Computed values

| formula | case | method | change in MoF height from 0 to 165.95 fs [angstrom] | change in MoF height from 0 to 201.91 fs [angstrom] | change in MoF height from 0 to 244.41 fs [angstrom] |
|---|---|---|---|---|---|
| pristine Mo(100) after an uptake of 7.6 F atoms nm⁻² | recoil ejection of MoF from the surface, outward-normal kick to the whole MoF group incl. shared ligands, 9 Mo-Mo, 1 Mo-F and 1 F-Mo bonds to the surface, Mo 1.52 Å below the highest atom, 0.79 nm² cell, 0 K, single trajectory at 8.575 eV recoil | r²SCAN molecular dynamics | 3.54 | 4.01 | 4.50 |